Calculations on LiMnIO₆ (space group P312) with r²SCAN yield a minimum iodine–oxygen bond distance d_min of 1.89 Å, a minimum manganese–oxygen bond distance d_min of 1.90 Å and a minimum lithium–oxygen bond distance d_min of 2.24 Å.
With r2SCAN+U+rVV10, we obtain for Mn2I3Br3 (space group Pm) a minimum manganese–bromine bond distance d_min of 2.60 Å and a minimum manganese–iodine bond distance d_min of 2.92 Å.
Calculations on copper divanadate (space group C2/c) with r²SCAN yield a minimum vanadium–oxygen bond distance d_min of 1.66 Å and a minimum copper–oxygen bond distance d_min of 1.89 Å.
Calculations on NaMoP2O7 (space group P21/c) with r2SCAN+U yield a minimum phosphorus–oxygen bond distance d_min of 1.50 Å, a minimum molybdenum–oxygen bond distance d_min of 2.06 Å and a minimum sodium–oxygen bond distance d_min of 2.42 Å.
Calculations on KLiPuCl₅ (space group C2/c) with r2SCAN+rVV10 yield a minimum lithium–chlorine bond distance d_min of 2.34 Å, a minimum plutonium–chlorine bond distance d_min of 2.71 Å and a minimum potassium–chlorine bond distance d_min of 3.07 Å.
With r²SCAN, we obtain for Ni₇ZnSb₂ (space group I4/mmm) a closest Ni–Ni contact distance of 2.48 Å, a minimum nickel–zinc bond distance d_min of 2.48 Å and a minimum nickel–antimony bond distance d_min of 2.54 Å.
With r²SCAN, we obtain for MgNbRuIr (space group F4̄3m) a minimum magnesium–iridium bond distance d_min of 2.70 Å, a minimum magnesium–ruthenium bond distance d_min of 2.70 Å and a minimum niobium–ruthenium bond distance d_min of 2.70 Å.
Calculations on BaAuSb₂ (space group Cmcm) with r2SCAN+rVV10 yield a minimum gold–antimony bond distance d_min of 2.75 Å and a minimum barium–antimony bond distance d_min of 3.60 Å.
Calculations on Y₈GaP₃Se₄ (space group R3̄m) with r²SCAN yield a minimum yttrium–phosphorus bond distance d_min of 2.80 Å, a minimum yttrium–gallium bond distance d_min of 2.82 Å and a minimum yttrium–selenium bond distance d_min of 2.95 Å.
Calculations on FeInF₅ (space group Immm) with r2SCAN+U yield a minimum iron–fluorine bond distance d_min of 1.90 Å and a minimum indium–fluorine bond distance d_min of 2.00 Å.
With r2SCAN+rVV10, we obtain for KBiCl₆ (space group P1) a closest Cl–Cl contact distance of 2.15 Å, a minimum bismuth–chlorine bond distance d_min of 2.53 Å and a minimum potassium–chlorine bond distance d_min of 3.10 Å.
Calculations on Zr₃RhAu₂Al₃ (space group P6̄2m) with r²SCAN yield a minimum rhodium–aluminum bond distance d_min of 2.62 Å, a minimum gold–aluminum bond distance d_min of 2.63 Å and a minimum zirconium–rhodium bond distance d_min of 2.76 Å.
With r2SCAN+U, we obtain for NaMn(SO4)2 (space group P-1) a minimum sulfur–oxygen bond distance d_min of 1.44 Å, a minimum manganese–oxygen bond distance d_min of 1.91 Å and a minimum sodium–oxygen bond distance d_min of 2.36 Å.
Calculations on TaNiIr (space group C2/m) with r²SCAN yield a minimum tantalum–iridium bond distance d_min of 2.62 Å and a minimum tantalum–nickel bond distance d_min of 2.65 Å.
With r²SCAN, we obtain for TiIr₃Al₂ (space group P4/mmm) a minimum iridium–aluminum bond distance d_min of 2.59 Å and a minimum titanium–iridium bond distance d_min of 2.72 Å.
With r²SCAN, we obtain for BaPt2Al (space group Pmmn) a minimum platinum–aluminum bond distance d_min of 2.56 Å and a minimum barium–platinum bond distance d_min of 3.40 Å.